At the r2SCAN+rVV10 level, MgAcGeI (No. 166) shows a volume of 33.5 Å^3/atom.
According to r2SCAN, TaY2C2 (No. 15) has a volume of 17.3 Å^3/atom.
At the r2SCAN level, Co4MgTb (No. 216) shows a volume of 14.4 Å^3/atom.
According to r2SCAN, SnPd6Ni (No. 123) has a volume of 15.1 Å^3/atom.
At the r2SCAN+U level, URb2I2Cl4 (No. 139) shows a volume of 38.0 Å^3/atom.
According to r2SCAN, Ca3Ag2Au4 (C2/m) has a volume of 22.7 Å^3/atom.
According to r2SCAN, GaBaIO6 (No. 149) has a volume of 14.9 Å^3/atom.
According to r2SCAN+rVV10, SnCa2I6 (No. 162) has a volume of 40.5 Å^3/atom.